Within PBEsol on HSE06 geometries, a nickel interstitial defect (Ni_i) in baddeleyite-type HfO2 (charge +3, spin 1/2, about C1 symmetry, nucleus: Hf with 7 O at 2.02 to 2.23 Å and 1 Ni at 2.56 Å, 2.56 Å from the atom with the most spin) (remark: hardly checked against measurements for such a metal; the isotropic part lacks core polarization) is found to have an isotropic hyperfine coupling constant of ¹⁷⁷Hf of -3.63 MHz and an axial part (A∥ − A_iso)/2 of the ¹⁷⁷Hf hyperfine tensor of -0.41 MHz.
Fe on Hf's site in HfZrO4 in Pc (polar orthorhombic phase, Hf and Zr in alternate (001) planes, charge 0, spin 3, about C1 symmetry, nucleus: Hf with 7 O at 2.02 to 2.31 Å, 4.0 Å from the atom with the most spin) was studied in HSE (remark: hardly checked against measurements for such a metal; a lower, rearranged state exists; the isotropic part lacks core polarization), where its isotropic hyperfine coupling constant of ¹⁷⁷Hf equals -1.99 MHz and its axial part (A∥ − A_iso)/2 of the ¹⁷⁷Hf hyperfine tensor equals 0.04 MHz.